Task: estimate the r2SCAN result for PdInAu in No. 166.
Answer: volume 19 A^3/atom